Q: What does HSE06 on r²SCAN+rVV10 geometries give for layered hexagonal (held flat) AlN with Zr on 12.5% of the cation sites and compensating vacancies on 4.17% of the cation sites (stress-free, one quasi-random Al40Zr6N48 cell) (remark: not checked against measurements)?
A: The E_VBM − E_VBM(wurtzite), aligned at the anions is 0.35 eV and the LUMO level relative to the wurtzite phase's LUMO, aligned at the anions is 0.05 eV.

Task: estimate the DFT (r2SCAN) result for the Cu-Ti pair (Cu on Al's site and Ti on Al's site) in Al in Fm-3m (108-site supercell, 4.85 Å apart, on lattice sites 4.88 Å apart, sharing 2 host neighbours).
Answer: change in relaxation volume upon pair formation 0.4 Å3, greatest distance moved by a host atom 0.05 Å, q_Bader(Cu) -0.85 e, closest Cu-Al contact 2.77 Å, off-centre shift of copper relative to its lattice site 0.02 Å and q_Bader(Ti) 0.92 e

Q: What does transition-state theory on CCSD(T)//PBE0-D3(BJ) give for the gas-phase reaction Zn(NEtMe)2 → ZnH(NEtMe) + MeN=CHMe (remark: not checked against measurements)?
A: The log10(k∞/s⁻¹) at 200 °C is -5.6, the log10(k∞/s⁻¹) at 300 °C is -2.3 and the log10(k∞/s⁻¹) at 400 °C is 0.1.

Task: estimate the optB88-vdW//rev-vdW-DF2 result for cyclo[CH(CH2CH3)CH2CH2CH2CH2] adsorbed on Ru(0001) (remark: the same calculation in rev-vdW-DF2 missed its lab check on binding energies).
Answer: ΔG of adsorption at 200 °C and a pressure of 10 Pa, harmonic adsorbate model 0.25 eV, ΔG of adsorption at 300 °C and a pressure of 10 Pa, harmonic adsorbate model 0.52 eV and ΔG of adsorption at 400 °C and a pressure of 10 Pa, harmonic adsorbate model 0.77 eV

Q: What does scalar-relativistic r²SCAN give for a neutral Ne atom interacting with a neutral Si atom in vacuum (zero of energy at infinitely separated atoms, lowest electronic state obtained) (remark: not checked against measurements)?
A: The interaction energy at a separation of 2.4 Å is 0.101 eV, the interaction energy at a separation of 2.6 Å is 0.028 eV and the interaction energy at a separation of 2.8 Å is -0.003 eV.

Q: What does binary-encounter-Bethe (BEB) theory on Hartree-Fock orbitals with an ωB97M-V threshold give for gaseous Ni(CO)4 (name: tetracarbonylnickel) (remark: not checked against measurements; its ionization threshold is unsure; Hartree-Fock's electronic state may differ from DFT's)?
A: The maximum of the total ionization cross section σ_ion(E) for electron collisions is 13.4 Å² and the incident electron energy at maximum ionization cross section is 110 eV.

Task: estimate the G0W0@r²SCAN + r²SCAN relaxation energies result for the point defect Mg_{i} in α-trisilicon tetranitride (remark: a lower state may be missing; the host's gap may be too narrow; not converged with the cell's size; not checked against measurements).
Answer: (+2/0) transition level above the valence band 4.73 eV

Q: What does r²SCAN-D4 on a saddle from the learned potential OrbMol-v2 give for the gas-phase ligand exchange RhH(CO)4 + Al(CH3)3 → Rh(CH3)(CO)4 + AlH(CH3)2 (remark: not checked against measurements; DFT didn't confirm this saddle)?
A: The saddle-point electronic energy on the singlet PES relative to the reactant asymptote is 167.9 kJ/mol.

Q: What does DFT (PBEsol) give for Si on Al's site in Mo3Al in Pm-3n (remark: not checked against measurements)?
A: The E_f − E_f,min for Si sites, Mo-rich limit bounded by zero native defect formation energy is 0.00 eV, the E_f − E_f,min for Si sites, Al-rich limit bounded by zero native defect formation energy is 0.00 eV and the E_f − E_f,min for Si sites at mid-range chemical potentials is 0.00 eV.

Task: estimate the LDA on r²SCAN+rVV10 geometries result for (Si_Hf, V_O) defect pair at the 180° domain wall parallel to (010) in the polar orthorhombic Pca2₁ phase of HfO2 (X2^- mode changes sign across the DW, polar layers unshifted (locally Pbca), q = 0, pair at (0, 0, 0) and (0.25, -0.25, -0.25) in the nonpolar reference cell, O_3c site, 1 pair/53 Å² of DW, DW motion by O shifts across the cation plane) (remark: not checked against measurements; the defect partly reverses its neighbours; a lower path may be missing).
Answer: migration barrier for the domain-wall step through the defect, easier direction 0.403 eV, harder-direction activation barrier for a domain-wall step across the defect 0.877 eV, largest overall uphill energy for the domain wall to get past the defect, easier of the two directions 1.275 eV and ΔE_barrier for the DW to pass the defect, overall, harder direction 1.385 eV

Task: estimate the hybrid DFT (HSE06) result for a Si dangling bond (backed by three Si) near the interface of SiO2 on Si(001) (0.7 Å into the Si from interface 2, total charge +1, reaction: Si-H + H on an anion → bare Si + H2) (remark: one path at one site in one model; an end point may not be fully relaxed; the reactants have a lower arrangement; this method missed its lab check).
Answer: energy barrier from the initial state to the transition state 0.39 eV and energy of the final state relative to the initial state 0.08 eV

Q: What does CCSD(T)//ωB97X-D3(BJ) give for electron-induced dipolar dissociation (DD) of an isolated Al(OSiH3) molecule into Al⁺ and [SiH3O]⁻ (remark: not checked against measurements)?
A: The thermochemical onset at 0 K is 8.70 eV.

Q: What does rev-vdW-DF2 give for AlBr3 adsorbed on the Mo (111) facet (remark: some starts fell apart, so it may be short-lived)?
A: The vibrational zero-point energy change accompanying adsorption is 0 eV, the net Bader charge of the adsorbate is -0.59 e, the ΔΦ upon adsorption (1 adsorbate per 1.2 nm²) is 0.33 eV and the highest unscaled harmonic adsorbate frequency ω_max is 280 1/cm.

Q: What does transition-state theory on rev-vdW-DF2//r²SCAN+rVV10 give for the reaction O-H* + RuCpEt(CO)2 → O-RuEt(CO)2* + CpH (RuCpEt(CO)2 = dicarbonyl(cyclopentadienyl)(ethyl)ruthenium) on hydroxylated m-ZrO2(-111) slab carrying 4.5 bridging OH per nm² (1.33 nm² periodic slab, gas held at 10 Pa) (remark: this method missed its lab check on sticking probabilities)?
A: The base-10 logarithm of the per-site net rate in s⁻¹ at 150 °C, assuming no competing reactions is -10.1, the base-10 logarithm of the per-site net rate in s⁻¹ at 250 °C, assuming no competing reactions is -7.5, the base-10 logarithm of the per-site net rate in s⁻¹ at 350 °C, assuming no competing reactions is -5.9 and the base-10 logarithm of the per-site net rate in s⁻¹ at 450 °C, assuming no competing reactions is -4.9.

Q: What does rev-vdW-DF2//r²SCAN+rVV10 give for the (0001) face of 4H-SiC, each outermost silicon atom capped by one OH, after exchanging 3.1 OH per square nanometer for fluorine (periodic surface cell, 0.98 nm² in area) (remark: on the hexagonally stacked one of this polytype's two terraces; r2SCAN+rVV10 missed its lab check on level shifts; the starting surface has a lower form)?
A: The change in the vacuum level from the unmodified surface, with potentials aligned deep in the slab is 0.47 eV.

Q: What does PBE0-D3(BJ)//ωB97X-D3(BJ) give for the gas-phase dissociative ionization e⁻ + RuF(OH) → Ru(OH)⁺ + F + 2 e⁻ (remark: not checked against measurements)?
A: The thermochemical onset at 0 K is 12.70 eV.

Q: What does PBE0-D3(BJ)/SMD//B3LYP-D4 with no outer waters give for the aqueous equilibrium [B(OH)4]⁻ + C6H6O2 ⇌ [B(C6H4O2)(OH)2]⁻ + 2 H2O (ligand, in any protonation state: catecholate) (remark: not checked against measurements, and ωB97M-V/SMD's mean absolute error on binding constants is 8.1 log units)?
A: The logarithm of the equilibrium constant (log_10 K) at 25 °C is 7.3.

Task: estimate the r²SCAN-D4//ωB97X-D3(BJ) result for cleavage of the C2–H bond in gas-phase C2H (parent molecule: ethynyl radical) (remark: not checked against measurements).
Answer: bond dissociation energy D_0 4.92 eV

Task: estimate the CCSD(T)//ωB97X-D3(BJ) result for cleavage of the Cu(CO)–Cl bond in gas-phase CuCl(CO) (remark: not checked against measurements).
Answer: bond dissociation energy D_0 5.21 eV

Task: estimate the transition-state theory on r²SCAN+rVV10 with rev-vdW-DF2's prefactor result for a single H adatom on bare β-Mo2N(001) (remark: this method missed its lab check on barriers; the slab's magnetism may be an artefact).
Answer: adatom hop rate per path along the second-easiest diffusion direction at 25 °C 9e+07 s⁻¹, adatom hop rate per path along the second-easiest diffusion direction at 100 °C 1e+09 s⁻¹, adatom hop rate per path along the second-easiest diffusion direction at 250 °C 1.6e+10 s⁻¹ and adatom hop rate per path along the second-easiest diffusion direction at 400 °C 7.5e+10 s⁻¹

Q: What does RPBE give for Bi ad-cluster of 3 atoms on Ta(110) (lowest-energy geometry found, no chemical reaction with the support) (remark: the same calculation in r2SCAN+rVV10 missed its lab check)?
A: The −E_form per atom of the adsorbed cluster, relative to isolated adatoms (positive = stable) is 0.03 eV, the E_(N−1) + E1 − EN (adsorbed clusters and isolated adatom) is 0.05 eV and the cluster binding energy per atom with respect to atoms in vacuum (> 0 if bound) is 3.64 eV.

Task: estimate the HSE06-D3(BJ)//r²SCAN+rVV10 result for the reaction O-H* + Si2H6 → O-SiH3* + SiH4 (first ligand exchange) on amorphous SiO2 surface with an OH density of 4.1 nm⁻² (slab model with a 1.45 nm² lateral cell) (remark: not checked against measurements; one patch of a glass that a learned potential made).
Answer: binding energy before reaction (negative if bound) -0.66 eV, reaction energy from separated reactants to separated products -1.02 eV, product-complex energy relative to the separated reactants (products adsorbed, not yet desorbed) -1.43 eV and desorption energy of the gaseous product 0.41 eV

Task: estimate the optB88-vdW//rev-vdW-DF2 result for the Langmuir–Hinshelwood step cyclo[CCHCHCHCHCH](a) + O(a) → cyclo[CCCHCHCHCH](a) + OH(a) over Ir(211) (remark: the same calculation in rev-vdW-DF2 missed its lab check).
Answer: ΔE‡ from the separately adsorbed reactants 1.57 eV

Task: estimate the r²SCAN on r²SCAN+rVV10 geometries result for an N atom (bonded to 2 C and Si, and to Ta of the surface) of intact adsorbed SiMe3(NMe2) on clean (100) facet of the cubic polymorph of TaN (distorted structure) (surface coverage 0.65 nm⁻²) (remark: the thin slab distorts; the surface is metastable, as it has a lower form; at best metastable, as a reacted form is lower).
Answer: Bader effective charge of nitrogen in the ground state -1.46 e